Computed values

Within r²SCAN, a neutral vacant Zn site (Va_Zn) in Zn3P2S8 (space group P-4n2) (Zn-rich environment, lattice site 4h, frac. coords 0 0.5 0.02) is found to have a formation energy of 3.40 eV.
A neutral Ni vacancy in NiPd2Pt2 (space group I4/mmm) (Ni-rich) was studied in r²SCAN, where its formation energy equals 1.39 eV.